Simulation summary

Compound	Space group	System	Functional	Phonon-limited basal-plane resistivity at 300 K [μΩ cm]	Phonon contribution to the c-axis resistivity at 300 K [μΩ cm]	Electron-phonon interaction constant lambda	300 K electron mean free path [nm]
Au2InZn3	P-4m2	on the lattice of Au2InAl3	PBEsol	10.97	11.64	0.696	8.924
Ta3W5	P4/mmm	-	PBEsol	4.221	6.434	0.206	20.71
Hf4RhZn	P4/mmm	-	r2SCAN	21.03	43.73	0.339	6.099
VTiCN	R3m	-	PBEsol	27.29	39.09	0.629	3.259
RbCu4S3	P4/mmm	with the lattice vectors of KCu4S3	PBEsol	40.86	277.0	0.225	5.256
HfZn3Ga3	R-3m	-	r2SCAN	18.98	27.29	0.416	9.262
Hf2CCd	R3m	with the lattice vectors of Hf2CSn	r2SCAN	26.18	88.86	0.473	4.905
Ti2WAl	P4/mmm	-	r2SCAN	21.83	36.20	0.394	5.739
SrTaIr2Al	I-4m2	with the lattice vectors of SrHfIr2Al	PBEsol	42.18	51.65	0.411	4.147
TiTa3V2N6	R32	with the lattice vectors of TiTa3Nb2N6	PBEsol	64.78	33.19	0.359	4.355
ScZnGa5	P4/mmm	with the lattice vectors of YZnGa5	r2SCAN	27.77	27.95	0.910	4.809
V4C3	R-3m	-	r2SCAN	28.41	52.35	0.330	4.960
NiAl2	I4/mcm	-	r2SCAN	6.625	13.35	0.382	13.05
Ni2GaZn	P63/mmc	-	r2SCAN	9.298	15.85	0.352	8.314
IrAu3	I4/mmm	with the lattice vectors of IrPt3	r2SCAN	9.945	13.36	0.244	10.77
Zr4CN2	I-4m2	-	r2SCAN	53.82	49.67	0.901	2.542